{"compound": "GaNaSeTe", "space_group": "P-6m2", "method": "r2SCAN+D3(BJ)", "density of states within about 0.2 eV of the Fermi level [states/eV per atom]": 0.770}
{"compound": "SnGeSe₂", "space_group": "Pmn2₁", "method": "PET-MAD-S 1.6 (machine-learned potential)", "remark": "doubtful: it includes the strain energy of another functional's geometry", "formation energy [eV/atom]": -0.30}
{"compound": "zinc blende AlP", "system": "-1% (110) biaxial strain", "method": "GW (G0W0 from PBE)", "calculated band gap [eV]": 2.23, "lab value": "unstrained AlP (F-43m): band gap 2.5 eV (0 K)"}
{"compound": "MnFeSSe", "space_group": "R3m", "method": "DFT-PBEsol", "volume [Å³/atom]": 14.4}
{"compound": "FeRuAl₂O₆", "space_group": "R3", "system": "+0.75% (0001) biaxial strain", "method": "DFT-PBEsol", "remark": "doubtful", "lattice constant a [Å]": 4.969, "lattice constant c [Å]": 13.24, "density [g/cm³]": 5.400, "mean distance to the nearest neighbour [Å]": 1.900, "shortest distance from O to its first shell of neighbours [Å]": 1.862, "longest distance from O to its first shell of neighbours [Å]": 2.099}
{"compound": "Sb₄GaN₅", "space_group": "R3m", "method": "PET-MAD-S 1.6 (machine-learned potential)", "remark": "doubtful: it relaxed to a cell whose proportions differ from the given one's by over 8%", "formation energy [eV/atom]": 0.47}
{"compound": "NbTe₄", "space_group": "P4/mcc", "method": "DFT (r2SCAN)", "calculated band gap [eV]": 0.00, "lab value": "band gap 0 eV (metallic, no gap)"}
{"compound": "CaMg", "space_group": "Imma", "method": "MS2", "density of states within about 0.4 eV of the Fermi level [states/eV per atom]": 0.818}
{"compound": "Al₂Ga", "space_group": "P-3m1", "system": "+3% [0001] uniaxial strain", "method": "DFT-PBEsol", "remark": "without LO-TO splitting", "highest zone-center phonon frequency [cm-1]": 242}
{"compound": "NdRh2As2", "space_group": "P4/nmm", "method": "DFT-PBE", "formation energy [eV/atom]": -0.92}
{"compound": "Sr2CuO4", "space_group": "I4/mmm", "system": "-1.5% uniaxial strain along [001]", "method": "PET-OMat-S (machine-learned potential)", "volume [Å³/atom]": 13.3}
{"compound": "SnInAg₅Sb", "space_group": "Pmm2", "system": "+3% (001) biaxial strain", "method": "SCAN", "density of states within about 0.2 eV of the Fermi level [states/eV per atom]": 0.254}
{"compound": "Al₂AsSb", "space_group": "R3m", "method": "DFT-PBE", "bulk modulus [GPa]": 56}
{"compound": "PtZrS₄", "system": "two-dimensional (2D) nanosheet, uniaxial strain ε_yy = -2%, y in-plane and ⊥ shortest lattice vector", "method": "HSE06@PBE", "ionization energy [eV]": 6.23}
{"compound": "AuCa₂N", "space_group": "Fm-3m", "method": "DFT-PBE", "remark": "doubtful: the gap is so narrow that the bands may be inverted", "mean electron effective mass [m_e]": 0.16}
{"compound": "CrCl₃", "system": "two-dimensional (2D) nanosheet, both in-plane lattice constants changed by -1.5%", "method": "MS2", "electron affinity [eV]": 4.27}